Calculated properties

crystal	symmetry	functional	exfoliation energy without layer relaxation [meV/Å^2]	bulk interlayer spacing [Å]	shortest distance between atoms in adjacent layers [Å]
monoclinic C4H5N9Zn	P2_1/c, monoclinic	r²SCAN+rVV10	30.8	5.91	2.28
triclinic Zn2(BO3)(OH)·H2O	P1, triclinic	r²SCAN+rVV10	134.2	5.80	1.67
triclinic C10H15CaNO9P2	P-1, triclinic	r²SCAN+rVV10	48.4	7.62	1.51
triclinic C8H8Ag2N6O11Zn	P-1, triclinic	r²SCAN+rVV10	62.2	6.11	1.60
monoclinic Rb(NH3)2Te	C2/c, monoclinic	r²SCAN+rVV10	25.2	7.02	2.44
monoclinic Na2SiO2(OH)2·5H2O	P2_1, monoclinic	r²SCAN+rVV10	173.9	5.87	1.56
monoclinic NaPbYO3	P2_1/m, monoclinic	r²SCAN+rVV10	64.1	8.52	2.82
Ba6RhO2	C2/m	r²SCAN+rVV10	31.5	6.56	4.59